Simulation summary

MgAl (Pm-3m) by DFT-PBE => D_calc 2.193 g/cm³, mean distance to the closest neighbouring atom 2.933 Å, cell parameter a 3.386 Å, minimum nearest-neighbour distance for Al 2.933 Å
rhombohedral double perovskite TaBiBa2O6 by DFT-PBE => D_calc 7.771 g/cm³, mean distance to the closest neighbouring atom 2.198 Å, cell parameter a 6.154 Å, c 14.87 Å, minimum nearest-neighbour distance for Bi 2.367 Å
Zr3Si3N8 (C2) by DFT-PBEsol => D_calc 4.735 g/cm³, mean distance to the closest neighbouring atom 1.802 Å, cell parameter a 9.277 Å, unit-cell edge length b 7.362 Å, c 6.658 Å, conventional-cell β 133.5 °
YGaAs2 (P3m1) by DFT-PBE => D_calc 4.396 g/cm³, mean distance to the closest neighbouring atom 2.580 Å, cell parameter a 4.291 Å, c 7.307 Å, average nearest-neighbor distance at the 4-coordinate As site 2.670 Å
CdSn4SSe4 (Imm2) by DFT-PBE => D_calc 5.584 g/cm³, mean distance to the closest neighbouring atom 2.766 Å, cell parameter a 4.264 Å, unit-cell edge length b 29.55 Å, c 4.415 Å, average nearest-neighbor distance at the 4-coordinate Sn site 2.952 Å
NaH2N (I-4) by DFT-PBEsol => D_calc 1.327 g/cm³, mean distance to the closest neighbouring atom 1.386 Å, cell parameter a 5.845 Å, c 11.43 Å, mean first-shell distance at the Na site 2.641 Å; vs lab value: NaH2N (Fddd): density = 1.37 g/cm³
SnCSi2O8 (Imm2), at 5 GPa by DFT-PBEsol => D_calc 4.998 g/cm³, mean distance to the closest neighbouring atom 1.579 Å, average nearest-neighbor distance at the 6-coordinate C site 1.863 Å
Zn2CdMg3Te6 (P3m1) by DFT-PBE => D_calc 4.522 g/cm³, mean distance to the closest neighbouring atom 2.752 Å, cell parameter a 4.534 Å, c 22.31 Å, average nearest-neighbor distance at the 4-coordinate Te site 2.782 Å
SnIn5 (R32) by DFT-PBEsol => D_calc 7.420 g/cm³, mean distance to the closest neighbouring atom 3.300 Å, cell parameter a 5.749 Å, c 16.25 Å, average nearest-neighbor distance at the 12-coordinate In site 3.318 Å
cubic perovskite SrNbO3 (Pm-3m) by DFT-PBE => D_calc 5.661 g/cm³, mean distance to the closest neighbouring atom 2.199 Å, cell parameter a 4.062 Å, average nearest-neighbor distance at the 6-coordinate Nb site 2.031 Å; vs lab value: a = 4.023 Å (cubic perovskite)
InB6N7 (Fmm2) by r²SCAN+D3(BJ) => D_calc 3.372 g/cm³, mean distance to the closest neighbouring atom 1.478 Å, cell parameter a 6.448 Å, unit-cell edge length b 18.77 Å, c 4.519 Å, average nearest-neighbor distance at the 3-coordinate In site 1.950 Å
MoWSe4 (P-6m2) by rVV10 (remark: doubtful) => D_calc 7.720 g/cm³
Hf2SiN4 (Fd-3m) by DFT-r2SCAN => D_calc 9.135 g/cm³, mean distance to the closest neighbouring atom 1.927 Å, cell parameter a 8.624 Å, average nearest-neighbor distance at the 6-coordinate Hf site 2.180 Å
TaScO4 (P2_1) by DFT-PBE => D_calc 7.181 g/cm³, mean distance to the closest neighbouring atom 2.027 Å, cell parameter a 5.058 Å, unit-cell edge length b 5.096 Å, c 5.277 Å, conventional-cell β 99.69 °
CdMn2SnO6 (R3) by DFT-PBE => D_calc 6.126 g/cm³, mean distance to the closest neighbouring atom 2.035 Å, cell parameter a 5.371 Å, c 14.23 Å, average nearest-neighbor distance at the 6-coordinate Cd site 2.373 Å
Ta2KAgS6 (Cmmm) by DFT-r2SCAN => D_calc 5.495 g/cm³, mean distance to the closest neighbouring atom 2.525 Å, cell parameter a 9.284 Å, unit-cell edge length b 9.445 Å, c 4.833 Å, average nearest-neighbor distance at the 4-coordinate K site 2.992 Å